First-principles data

crystal  space group  case  functional  remark  vacuum work function [eV]
CaMgPt2Al  -  (100) thin film, approximately 10 Å thick, with In on the outermost Al sites  r²SCAN  -  3.8
Ti4SiBi2  -  (101) thin film, approximately 9 Å thick, indexed in the ordered unit cell, with Zr on the outermost Ti sites  PBEsol  -  3.6
HfSHBr  -  Nb incorporated on the Hf sublattice (NbHf) in a sheet, 1 in every 9 substituted  TASK  doubtful  5.2
Mn2Rh3Sb(10-10) slab  No. 164  7.5-Å-thick slab  PBEsol  -  4.2
NbRhNi  Amm2  (100) surface, 5.8 Å film  PBEsol  -  4.4
Sc3SeS2  Immm  (001) surface, 5.6 Å film  r2SCAN+SOC  -  2.7
Ca8Mg2Rh  -  (001) film, about 13 Å thick (on the ordered crystal's own axes), with Li for the outermost Ca  PBEsol  -  3.1
Ag7Cu(100) slab  No. 65  11.7-Å-thick slab  optPBE-vdW  -  4.4
V3C2(010) slab  No. 63  9.3-Å-thick slab  HSE06  -  4.7
ZrNbO4(001) slab  No. 12  19.2-Å-thick slab  HSE06  doubtful: a missing or small moment may come from starting with too little spin, or none  2.5
Ti3GaC(100) slab  No. 127  5.8-Å-thick slab  r²SCAN  -  2.6
ordered InP0.5As0.5(110) slab  No. 123  8.3-Å-thick slab  r²SCAN  -  4.8
AuInBi(11-20) slab  No. 186  9.0-Å-thick slab  rMS-RPBEl  doubtful  3.8
Mg2Sn5(100) slab  No. 127  10.4-Å-thick slab  HSE06  -  4.0
Nb5Cu  P4/mmm  (101) surface, 12.4 Å film  HSE06  -  3.4
Ti2Cr2C3(10-11) slab  No. 166  12.7-Å-thick slab  PBEsol  -  4.5